formula, space group, case, method, result
CdIr₂Ge₂, I4/mmm, -, MS-PBEl, N(E) within ~0.2 eV of EF 0.278 states/eV per atom
Cu₂GaZn₃, P4̄m2, in the unit cell of Cu₂GaAl₃, PBEsol, N(E) within ~0.2 eV of EF 0.326 states/eV per atom; isotropically averaged Drude plasma energy 8.802 eV; Drude plasma frequency for light polarized in the basal plane 8.915 eV; unscreened plasma frequency along c 8.570 eV; ρ0λ averaged over transport directions 7.556 10⁻¹⁶ Ω m²; basal-plane resistivity scaling figure of merit (ρ0λ) 7.393 10⁻¹⁶ Ω m²
La₆MnZnN₂, I4/mmm, (110)-plane biaxial strain: +1.2%, PBEsol, N(E) within ~0.2 eV of EF 0.995 states/eV per atom; degree of spin polarisation around EF -8.44 %; largest local spin magnetic moment μ_spin 3.817 Bohr magnetons; strain energy Es 2.097 meV/atom; average in-plane stress (tensile positive) 1.124 GPa
LaAuZn₂Ga, I4mm, -, LDA, N(E) within ~0.2 eV of EF 0.517 states/eV per atom
CdSn₂Se₂Te, P3m1, (0001)-plane biaxial strain: -3%, r2SCAN-L, N(E) within ~0.2 eV of EF 0.055 states/eV per atom; strain energy Es 13.31 meV/atom; average in-plane stress (tensile positive) -2.297 GPa
Hf₃ZrAl₂, P3̄m1, -, SCAN, N(E) within ~0.2 eV of EF 0.840 states/eV per atom
NiSbTe, Pmn2₁, -, PBEsol, N(E) within ~0.2 eV of EF 0.561 states/eV per atom; G_VRH 40.60 GPa; Hill-averaged Young's modulus 106.5 GPa; isotropically averaged Drude plasma energy 4.617 eV; ρ0λ averaged over transport directions 13.44 10⁻¹⁶ Ω m²; Voigt-Reuss-Hill Poisson ratio ν_VRH 0.312
Cu₂VTeS₃, Cm, "(001) plane strained biaxially by +1.5%, remaining dimensions unchanged", rVV10, N(E) within ~0.2 eV of EF 0.605 states/eV per atom; strain energy Es 2.908 meV/atom; average in-plane stress (tensile positive) 1.317 GPa